Computed values

ScTi4N5 (I4/mmm)
functional: r²SCAN
line resistivity at 8 nm linewidth and 300 K (square cross-section, r2SCAN): 28.8 uOhm cm

V2CH (P3m1)
functional: r²SCAN
line resistivity at 8 nm linewidth and 300 K (square cross-section, r2SCAN): 24.1 uOhm cm

Pt5HgZn4 (P4/m)
functional: r²SCAN
line resistivity at 8 nm linewidth and 300 K (square cross-section, r2SCAN): 15.7 uOhm cm

Na4Ca2N (P-3m1)
functional: r²SCAN
line resistivity at 8 nm linewidth and 300 K (square cross-section, r2SCAN): 14.5 uOhm cm

Pd2Ag11Zn7 (P4/mmm)
functional: r²SCAN
line resistivity at 8 nm linewidth and 300 K (square cross-section, r2SCAN): 19.5 uOhm cm

epsilon-Cu3Sn (Pmmn)
functional: r²SCAN
line resistivity at 8 nm linewidth and 300 K (square cross-section, r2SCAN): 16.6 uOhm cm

ScHfOs2 (Fm-3m)
functional: r²SCAN
line resistivity at 8 nm linewidth and 300 K (square cross-section, r2SCAN): 14.8 uOhm cm

LiZn3 (P63/mmc)
functional: r²SCAN
line resistivity at 8 nm linewidth and 300 K (square cross-section, r2SCAN): 17.2 uOhm cm

V3WN4 (P-6m2)
functional: r²SCAN
line resistivity at 8 nm linewidth and 300 K (square cross-section, r2SCAN): 15.0 uOhm cm

DyAs (Fm-3m)
functional: r²SCAN
line resistivity at 8 nm linewidth and 300 K (square cross-section, r2SCAN): 106.5 uOhm cm

Ni3PtZn4 (I4/mmm)
functional: r²SCAN
line resistivity at 8 nm linewidth and 300 K (square cross-section, r2SCAN): 11.0 uOhm cm

NbVB2 (Amm2)
functional: r²SCAN
line resistivity at 8 nm linewidth and 300 K (square cross-section, r2SCAN): 24.9 uOhm cm

Li4C4Bi (R-3m)
functional: r²SCAN
line resistivity at 8 nm linewidth and 300 K (square cross-section, r2SCAN): 29.2 uOhm cm

Ti3B4C (R-3m)
functional: r²SCAN
line resistivity at 8 nm linewidth and 300 K (square cross-section, r2SCAN): 32.1 uOhm cm

LiPd2Ga (I4/mmm)
functional: r²SCAN
line resistivity at 8 nm linewidth and 300 K (square cross-section, r2SCAN): 10.9 uOhm cm

Mg2AgB2 (R-3m)
functional: r²SCAN
line resistivity at 8 nm linewidth and 300 K (square cross-section, r2SCAN): 19.5 uOhm cm

TiV2C3 (P-3m1)
functional: r²SCAN
line resistivity at 8 nm linewidth and 300 K (square cross-section, r2SCAN): 61.1 uOhm cm